Simulation summary

Sn2In6Ag2Au5Cu (Fmm2)
functional: DFT-PBEsol
ΔE_mix vs. Pmm2 Au3AgIn3Sn and Pmm2 Cu3AgIn3Sn: 7.531 meV/atom